[HSE06 (relaxed in HSE06) + transition-state theory with r²SCAN prefactors] hydrogen interstitial (H_i) in a-In-W-Zn-O with In:W:Zn = 3:1:2, 155-atom supercell, sample 3 (remark: a learned potential made the glass; the activation energy is too high, to judge by measurements on In-Ga-Zn oxides): log10 of the defect's diffusivity in cm²/s (at 100 °C, Fermi level at the conduction band minimum, with trapping at charge -1) = -18.1, log10 of the defect's diffusivity in cm²/s (at 200 °C, Fermi level at the conduction band minimum, with trapping at charge -1) = -14.6, log10 of the defect's diffusivity in cm²/s (at 300 °C, Fermi level at the conduction band minimum, with trapping at charge -1) = -12.3, log10 of the defect's diffusivity in cm²/s (at 400 °C, Fermi level at the conduction band minimum, with trapping at charge -1) = -10.7
[ωB97X-D3(BJ)] exchange reaction AlH(C2H5)2(g) + SiH4(g) → AlH2(C2H5)(g) + SiH3CH2CH3(g): reaction entropy at 298 K and 1 bar = 22.1 J/(mol K), zero-point contribution to the reaction enthalpy = 1.8 kJ/mol
[r²SCAN+rVV10//rev-vdW-DF2] the reaction Al(C2H5)3* → Al(C2H5)2* + C2H5* on Al-terminated RuAl(100) precovered with 7.4 CO per nm², 1.07 nm² cell (remark: the same calculation in rev-vdW-DF2 missed its lab check on clean surfaces' barriers; the layer rearranges into a lower form than its reference; the barrier may be too high, as the path starts above the reactants' lowest state; the surface itself rearranges; the layer rearranges into a higher form than its reference, and a lower one may exist; an earlier saddle may be higher): activation barrier from the adsorbed reactant = 0.59 eV
[r²SCAN+rVV10] a single Ti adatom at a close-packed step of V(110) (remark: this method missed its lab check on metal adatoms): adsorption energy at the step's foot, from the free atom (negative if bound) = -5.030 eV
[ωB97M-V/C-PCM//B3LYP-D4] H3PO4-promoted aqueous-phase hydrolysis of the Si-N linkage in the Si(OH)3-NHBH2 cluster representing SiBN, 3 extra explicit H2O, [etchant] = 1 M, direct route, no adduct (remark: this method missed its lab check): Gibbs energy of the reactant complex relative to the separated reactants (25 °C) = 16.4 kJ/mol
[r²SCAN with half a core hole] non-crystalline In–Ga–Zn oxide with [In]:[Ga]:[Zn] = 2:1:2, O atom (neighbours Ga at 1.91 Å (which has 3 O), Ga at 1.98 Å (5 O), Zn at 2.03 Å (4 O), In at 2.29 Å (6 O); 2.97 Å from the defect) at an O vacancy (charge 0; the missing O was bonded to 1 In, 1 Ga and 1 Zn; nearest metals Ga at 1.6 Å, In at 1.6 Å, Zn at 2.0 Å, In at 3.3 Å and Zn at 3.4 Å) (remark: such values missed their lab check; a learned potential made the glass): shift of the onset of the O K-edge absorption (relative to the same atom without the defect) = -0.86 eV, shift of the centroid of the O K-edge absorption (relative to the same atom without the defect) = -0.07 eV
[r²SCAN] beta-Si3N4 (space group P63/m), Ge on Si's site next to Ge on Si's site, net spin 1 μB at charge -1 and 0 μB at charge -2, in a metastable form at charge -2 (remark: one charge is never the lowest (negative U); such barriers missed their lab check, and real ones can be far lower): classical capture barrier from the configuration-coordinate curves (electron capture at charge -1) = 0.15 eV, Marcus capture barrier (electron capture at charge -1) = 0.14 eV, Marcus capture barrier (hole capture at charge -2) = 1.68 eV
[DD-r²SCAN] cubic BN, C_{B}, overall spin moment 1 μB when the defect charge is 0, 0 μB when it is -1 (remark: one charge is never the lowest (negative U); such values missed their lab check): vertical photoionization energy (electron release from charge -1) = 4.54 eV, vertical emission energy if radiative (hole capture at charge -1) = 2.14 eV
[r²SCAN with a full core hole] non-crystalline In–Ga–Zn oxide with [In]:[Ga]:[Zn] = 2:2:1, O atom (of a hydroxyl; neighbours Zn at 2.02 Å (which has 4 O), In at 2.12 Å (5 O); H at 0.978 Å; 0.98 Å from the defect) at interstitial H (charge +1; as a hydroxyl; nearest metals Zn at 2.4 Å, In at 2.4 Å, Zn at 2.6 Å, Ga at 2.7 Å and Zn at 2.9 Å) (remark: such values missed their lab check; a learned potential made the glass): shift of the onset of the O K-edge absorption (relative to the same atom without the defect) = 2.06 eV, shift of the centroid of the O K-edge absorption (relative to the same atom without the defect) = 0.80 eV
[r²SCAN] V_N–Cl pair near the SiO2/GaN(1-100) heterointerface, z = 0.5 Å into GaN, with z = 0 at interface 1 (remark: one site in one model; a metastable level in HSE06; includes a wider rearrangement of the stack; its depth differs with its charge; the same calculation in HSE06 missed its lab check): transition level above valence band of GaN (+1/0) = 0.87 eV
[HSE06 on r²SCAN+rVV10 geometries] wurtzite GaN with Mg on 12.5% of the cation sites and W on 4.17% of the cation sites, stress-free, one quasi-random Ga40Mg6W2N48 cell, lowest unconstrained path found for polarization reversal in 48 formula units (remark: not checked against measurements): switching barrier = 93.1 meV per formula unit
[r²SCAN] cubic Y2O3 (space group Ia-3, no. 206), F_{O}-Zr_{Y}, most stable geometry for each charge state (remark: not checked against measurements): relaxation volume (charge -1, Fermi level at the valence band top) = 3.6 Å³, relaxation volume (charge -1, Fermi level at the conduction band bottom) = -0.8 Å³
[optB88-vdW//rev-vdW-DF2] Rh(hfac)(CO)2* → Rh(hfac)(CO)* + CO* on Rh(111) + 11.4 Al/nm², 1.57 nm² cell, hfac: hexafluoroacetylacetonate (remark: the same calculation in rev-vdW-DF2 missed its lab check on clean surfaces' barriers; the layer has a lower arrangement that the search missed; the surface itself rearranges; the search may have missed a lower arrangement of the layer): energy of the transition state relative to the gas-phase reactant = -5.01 eV
[HISS] V_O near the Al2O3/GaAs(001) interface (As-terminated GaAs), 2.5 Å into the amorphous Al2O3 from interface 1, the upper As-terminated (001) face of GaAs against Al2O3, at a site bonded to 3 Al, Fermi level at the VBM of GaAs, against O2 molecules (remark: one site in one model; a lower structure may be missing; not checked against measurements): formation energy (charge +2) = 7.67 eV
[HSE] interstitial H near the interface of Al2O3 on Ge(001), 6.8 Å into the Ge from interface 2, the lower (001) face of Ge against Al2O3, bonded to 2 Ge at charge +1, bonded to 1 Ge at charge -1 (remark: one site in one model; a metastable level; not converged with the cell's size; this method missed its lab check): vertical level above valence band of Ge (charge +1 to 0) = 0.50 eV, relaxation energy after the vertical transition (charge +1 to 0) = 0.07 eV, vertical level above valence band of Ge (charge 0 to +1) = 0.36 eV, relaxation energy after the vertical transition (charge 0 to +1) = 0.07 eV, mass-weighted displacement ΔQ between the charge states (+1/0) = 1.6 amu^½ Å
[transition-state theory on RPBE with PBEsol's prefactor] a single Sb adatom on Mo(100) (remark: the same calculation in r2SCAN+rVV10 missed its lab check on barriers): rate per path of hopping in the easiest direction (25 °C) = 2.1e-06 s⁻¹, rate per path of hopping in the easiest direction (100 °C) = 0.0099 s⁻¹, rate per path of hopping in the easiest direction (250 °C) = 150 s⁻¹, rate per path of hopping in the easiest direction (400 °C) = 31000 s⁻¹